First-principles data

AlBr3 (space group C2/m), sheet, 1 layer / PBE+D3(BJ) / mean nearest-neighbour distance: 2.512 angstrom / thickness d from the bottommost to the topmost atom: 2.896 angstrom / a: 6.351 angstrom
W2MoS3Se3 (space group Cm), sheet, 1 layer / r2SCAN+D3(BJ) / mean nearest-neighbour distance: 2.442 angstrom / thickness d from the bottommost to the topmost atom: 3.408 angstrom / a: 3.239 angstrom / b-axis lattice constant: 16.80 angstrom
ilmenite cadmium metastannate(0001) surface (space group R-3), thickness t = 10.0 Å / DFT-PBEsol / mean nearest-neighbour distance: 2.087 angstrom / separation of the film's two opposite outermost atomic planes: 7.943 angstrom / shortest interatomic distance: 2.042 angstrom
GeSb2Se2Te2(10-11) surface (space group R-3m), thickness t = 11.0 Å / DFT-PBEsol / mean nearest-neighbour distance: 2.713 angstrom / separation of the film's two opposite outermost atomic planes: 11.03 angstrom / shortest interatomic distance: 2.509 angstrom
Bi2Te2S (space group R-3m), sheet, 1 layer / PBE+D3(BJ) / mean nearest-neighbour distance: 3.009 angstrom / thickness d from the bottommost to the topmost atom: 7.070 angstrom / a: 4.225 angstrom
Ni3Cu(111) surface (space group Pm-3m), thickness t = 4.0 Å / DFT-PBEsol / mean nearest-neighbour distance: 2.396 angstrom / separation of the film's two opposite outermost atomic planes: 2.211 angstrom / shortest interatomic distance: 2.372 angstrom
naquite (iron monosilicide), (001) surface plane, thickness t = 11.1 Å / DFT-PBEsol (remark: doubtful) / mean nearest-neighbour distance: 2.269 angstrom / separation of the film's two opposite outermost atomic planes: 9.535 angstrom / shortest interatomic distance: 2.250 angstrom
TiSrBaO4(100) surface (space group I4mm), thickness t = 7.9 Å / DFT-PBEsol / mean nearest-neighbour distance: 2.099 angstrom / separation of the film's two opposite outermost atomic planes: 6.341 angstrom / shortest interatomic distance: 1.841 angstrom
Al2Cu (space group Pmmm), (110) surface, 6.5 Å film / DFT-PBEsol / mean nearest-neighbour distance: 2.628 angstrom / separation of the film's two opposite outermost atomic planes: 4.516 angstrom / shortest interatomic distance: 2.592 angstrom
CsCl-type GaCo(110) surface, thickness t = 12.2 Å / DFT-PBE / mean nearest-neighbour distance: 2.465 angstrom / separation of the film's two opposite outermost atomic planes: 10.62 angstrom / shortest interatomic distance: 2.414 angstrom
GaN, (10-10) film, about 8 Å thick, with B for the outermost Ga / DFT-PBEsol / mean nearest-neighbour distance: 1.723 angstrom / thickness d from the bottommost to the topmost atom: 5.676 angstrom / nearest-neighbor distance between a substituted site and the rest of the film: 1.391 angstrom
PbIn(11-20) surface (space group R-3m), thickness t = 14.0 Å / DFT-PBE / mean nearest-neighbour distance: 3.320 angstrom / separation of the film's two opposite outermost atomic planes: 11.74 angstrom / shortest interatomic distance: 3.261 angstrom
TiHfC(010) surface (space group Cmmm), thickness t = 15.3 Å / DFT-r2SCAN / mean nearest-neighbour distance: 2.170 angstrom / separation of the film's two opposite outermost atomic planes: 14.36 angstrom / shortest interatomic distance: 2.129 angstrom
MoHfN2O2(110) surface (space group C2/m), thickness t = 7.5 Å / DFT-r2SCAN / mean nearest-neighbour distance: 1.849 angstrom / separation of the film's two opposite outermost atomic planes: 6.615 angstrom / shortest interatomic distance: 1.711 angstrom
tetragonal iron monotelluride, 2D form, 2 layers thick / PBE+D3(BJ) / mean nearest-neighbour distance: 2.555 angstrom / thickness d from the bottommost to the topmost atom: 10.09 angstrom / average layer spacing d_avg: 6.393 angstrom
Bi4SeTe5 (space group P2/m), 2D form, 1-layer-thick film / PBE+D3(BJ) / mean nearest-neighbour distance: 3.063 angstrom / thickness d from the bottommost to the topmost atom: 7.575 angstrom / a: 4.301 angstrom / b-axis lattice constant: 7.447 angstrom
SnPb3Se2Te2 (space group C2/m), (100) surface, 7.2 Å film / DFT-PBEsol / mean nearest-neighbour distance: 2.937 angstrom / separation of the film's two opposite outermost atomic planes: 6.117 angstrom / shortest interatomic distance: 2.892 angstrom
MnP-type molybdenum monoarsenide(001) surface (space group Pnma), thickness t = 6.4 Å / DFT-PBEsol / mean nearest-neighbour distance: 2.540 angstrom / separation of the film's two opposite outermost atomic planes: 5.988 angstrom / shortest interatomic distance: 2.519 angstrom
TiNiO2Br2 (space group Pmm2), 2D form, 2 layers thick / rev-vdW-DF2 / mean nearest-neighbour distance: 2.144 angstrom / thickness d from the bottommost to the topmost atom: 13.57 angstrom / average layer spacing d_avg: 8.217 angstrom
chromium trichloride (space group C2/m), 2D form, 2 layers thick / rev-vdW-DF2 / mean nearest-neighbour distance: 2.342 angstrom / thickness d from the bottommost to the topmost atom: 8.447 angstrom / average layer spacing d_avg: 5.776 angstrom
BiSbTe3 (space group Cm), sheet, 2 layers / PBE+D3(BJ) / mean nearest-neighbour distance: 3.043 angstrom / thickness d from the bottommost to the topmost atom: 17.64 angstrom / average layer spacing d_avg: 10.12 angstrom
rock-salt sodium bromide(110) surface, thickness t = 10.6 Å / DFT-PBE / mean nearest-neighbour distance: 2.932 angstrom / separation of the film's two opposite outermost atomic planes: 8.566 angstrom / shortest interatomic distance: 2.869 angstrom
Pd2SnGe (space group Pmn21), (100) surface, 7.1 Å film / DFT (LDA) / mean nearest-neighbour distance: 2.497 angstrom / separation of the film's two opposite outermost atomic planes: 5.418 angstrom / shortest interatomic distance: 2.413 angstrom
TaNbAsP (space group P3m1), (11-20) surface, 6.7 Å film / DFT-PBE / mean nearest-neighbour distance: 2.506 angstrom / separation of the film's two opposite outermost atomic planes: 5.655 angstrom / shortest interatomic distance: 2.456 angstrom
Sb4SeTe5 (space group Cm), 2D form, 2 layers thick / PBE+D3(BJ) / mean nearest-neighbour distance: 2.960 angstrom / thickness d from the bottommost to the topmost atom: 17.40 angstrom / average layer spacing d_avg: 9.940 angstrom
hafnium zirconate(010) surface (space group P21/m), thickness t = 3.6 Å / DFT-PBEsol / mean nearest-neighbour distance: 1.981 angstrom / separation of the film's two opposite outermost atomic planes: 1.909 angstrom / shortest interatomic distance: 1.979 angstrom
CGeSi4 (space group Imm2), (010) surface, 7.2 Å film / DFT-PBEsol / mean nearest-neighbour distance: 2.124 angstrom / separation of the film's two opposite outermost atomic planes: 6.263 angstrom / shortest interatomic distance: 1.857 angstrom
Ga2AsBi(11-20) surface (space group P3m1), thickness t = 6.5 Å / DFT-PBE / mean nearest-neighbour distance: 2.559 angstrom / separation of the film's two opposite outermost atomic planes: 5.077 angstrom / shortest interatomic distance: 2.471 angstrom
D019 Ir3W(0001) surface (space group P63/mmc), thickness t = 11.0 Å / DFT-r2SCAN / mean nearest-neighbour distance: 2.645 angstrom / separation of the film's two opposite outermost atomic planes: 8.737 angstrom / shortest interatomic distance: 2.607 angstrom
Ga3In2As5(100) surface (space group I-4m2), thickness t = 6.2 Å / DFT-PBEsol / mean nearest-neighbour distance: 2.499 angstrom / separation of the film's two opposite outermost atomic planes: 4.709 angstrom / shortest interatomic distance: 2.452 angstrom
Bi2Mg2Sr(11-20) surface (space group P-3m1), thickness t = 4.8 Å / DFT-PBEsol / mean nearest-neighbour distance: 2.968 angstrom / separation of the film's two opposite outermost atomic planes: 2.804 angstrom / shortest interatomic distance: 2.877 angstrom
rhombohedral germanium monoselenide(11-20) surface (space group R3m), thickness t = 11.7 Å / DFT-PBEsol / mean nearest-neighbour distance: 2.580 angstrom / separation of the film's two opposite outermost atomic planes: 9.822 angstrom / shortest interatomic distance: 2.521 angstrom